Simulation summary

We ran r²SCAN+U on LaBi3Mn4O12 in Pm and found that its total magnetic moment per atom is 0.80 μ_B/atom.

When Ca2PaPuN4 in P2/m, No. 10 is calculated with DFT (r2SCAN), the saturation magnetization is 0.47 T and the spin polarization at the Fermi level is 91 %.

When Ni9GaGe2 in P4/mmm, No. 123 is calculated with DFT (r2SCAN), the mean atomic volume is 11.0 Å^3/atom.

We ran DFT (r2SCAN) on Y2Ni2Te in P-6m2 and found that its interband contribution to ε_2 at 0.5 eV is 9.9, its interband contribution to ε_2 at 0.75 eV is 13, its interband contribution to ε_2 at 1 eV is 19, its interband contribution to ε_2 at 1.25 eV is 24, its interband contribution to ε_2 at 1.5 eV is 19 and its interband contribution to ε_2 at 2 eV is 12.

We ran r²SCAN+U on NaCeTiO4 in P4/nmm, No. 129 and found that its d_NN(Ti–O) is 1.75 Å, its d_NN(Na–O) is 2.28 Å and its d_NN(Ce–O) is 2.34 Å.

We ran DFT (r2SCAN) on NiGaAm3S7 in P63, No. 173 and found that its number of electrons in occupied 3d states per Ni atom is 8.5, its Ni 3d-band center vs. VBM (occupied states) is -2.57 eV, its number of electrons in occupied 4s states per Ga atom is 0.9, its Ga 4s-band center vs. VBM (occupied states) is -7.89 eV, its number of electrons in occupied 4p states per Ga atom is 1.6 and its number of electrons in occupied 6d states per Am atom is 1.9.

We ran DFT (r2SCAN) on TaRuRhIr in Pmmm and found that its number of electrons in occupied 5d states per Ta atom is 3.8, its tantalum 5d band centre (filled states only, Fermi level at zero) is -3.22 eV, its number of electrons in occupied 4d states per Ru atom is 7.2, its ruthenium 4d band centre (filled states only, Fermi level at zero) is -2.63 eV, its number of electrons in occupied 4d states per Rh atom is 8.2 and its rhodium 4d band centre (filled states only, Fermi level at zero) is -3.08 eV.

When Nb5Ni4As4 in I4/m, No. 87 is calculated with DFT (r2SCAN), the principal component of the electric field gradient at the nickel site is -2.44 ×10²¹ V/m², the Ni quadrupolar asymmetry parameter η_Q is 0.56, the magnitude of e²qQ/h at the Ni site is 9.54 MHz, the highest nuclear quadrupole resonance frequency of nickel is 5.02 MHz, the principal component of the electric field gradient at the arsenic site is 2.65 ×10²¹ V/m² and the As quadrupolar asymmetry parameter η_Q is 0.80.

We ran DFT (r2SCAN) on Y2Pd4ZnGe3 in P-4m2 and found that its computed E_gap is 0.00 eV.

We ran hybrid DFT (HSE06) on NiV2(PO4)3 in P-1 and found that its max abs(m) in Ni atomic spheres is 1.78 μB and its max abs(m) in V atomic spheres is 1.50 μB.

When MgNbB4 in Immm, No. 71 is calculated with DFT (r2SCAN), the unscreened intraband plasma energy is 5.27 eV, the lowest unscreened intraband plasma energy over electric-field directions is 3.97 eV, the first (lowest) plasmon energy is 22.02 eV, the percentage of solar radiation absorbed by an opaque slab is 47 %, the visible transmittance T_vis at a film thickness of 10 nm is 30 % and the hyperbolic bandwidth is 0.00 eV.

When La3Cu2In3 in C2/m is calculated with DFT (r2SCAN), the volume-normalised absorption cross-section of a small spherical particle in water over 400–700 nm is 20 μm²/μm³ and the volume-normalised absorption cross-section of a small spherical particle in water over 700–1350 nm is 5.0 μm²/μm³.

When In3CrF6 in P4/mnc, No. 128 is calculated with r²SCAN+U, the rate of change of the band gap with pressure is -150 meV/GPa, the computed band gap volume deformation potential is 6.45 eV, the computed slope of the minimum direct gap vs. ln(V/V_0) is 3.28 eV, the volume dependence of the magnetic moment, ∂ln m/∂ln V is 0.00 and the incompressibility K is 42.9 GPa.

We ran r²SCAN+U shifted to the HSE06 gap on MgFeRhO4 in P4122, No. 91 and found that its computed offset of the absorption onset above the band gap is 0.17 eV, its direct absorption edge (α = 10 μm⁻¹) is 3.05 eV, its coefficient of direct absorption for 589 nm light is 0.00 per μm and its ideal solar cell efficiency for a 0.5 μm thick absorber with direct absorption only is 7.9 %.

We ran DFT (r2SCAN) on ThAl4C4 in I4/m, No. 87 and found that its rate of change of the band gap with pressure is -3.2 meV/GPa, its computed band gap volume deformation potential is 0.56 eV, its computed slope of the minimum direct gap vs. ln(V/V_0) is 0.10 eV and its incompressibility K is 172 GPa.

We ran DFT (r2SCAN) on Y3Si2O8Cl in Pnma and found that its electron DOS mass m_de is 1.4 mₑ, its N_C (300 K) is 4.3e+19 per cm³, its energy offset of the second conduction band from the first is 0.00 eV, its effective mass of a hole (m*_h) is 3.1 mₑ, its hole DOS effective mass is 5.5 mₑ and its N_v at room temperature is 3.2e+20 per cm³.